Crystal  Symmetry  System  Method  Result  measured
HfZrCoNi  Amm2  -  PBEsol  softest optical mode frequency at q = 0 (negative if unstable) 110.3 1/cm  -
SiO2  P6322  -  r²SCAN  softest optical mode frequency at q = 0 (negative if unstable) -25.83 1/cm; polarization-averaged long-wavelength refractive index 1.445; birefringence (ne − no) 0.004  SiO2 (amorphous): refractive index 1.46 (glass); SiO2 (quartz, P3121): size of the birefringence 0.009 (approximate value)
AlBaMg  I4/mmm, No. 139  -  HSEsol  softest optical mode frequency at q = 0 (negative if unstable) 70.16 1/cm  -
Al3InSb4  R3m, No. 160  in the GaAl3Sb4 lattice  PET-MAD-S 1.6 (machine-learned potential)  softest optical mode frequency at q = 0 (negative if unstable) 27.89 1/cm  -